| Compound | Symmetry | Theory | Result |
|---|---|---|---|
| In2Sn2S5 | C2/m | r²SCAN+rVV10 | theoretical direct band gap 1.16 eV |
| Ba₂CeTaO₅N | No. 107 | DFT-HSE06 | theoretical direct band gap 3.42 eV; volumetric mass density 7.35 g/cm3; decomposition energy (negative if stable) 49 meV per atom |
| cesium metaphosphate | No. 14 | DFT-r2SCAN | theoretical direct band gap 5.93 eV |
| NaCa₃RuO₆ | No. 167 | DFT-HSE06 | theoretical direct band gap 2.86 eV |
| FeReF7 | P1 | r²SCAN+U+rVV10 | theoretical direct band gap 2.28 eV |
| Sr₄CaO₅ | No. 87 | DFT-HSE06 | theoretical direct band gap 4.98 eV |
| Ga₂TeSe₂ | No. 9 | DFT-HSE06 | theoretical direct band gap 1.33 eV |
| PtVSbS₆ | No. 10 | r²SCAN+rVV10 | theoretical direct band gap 0.38 eV |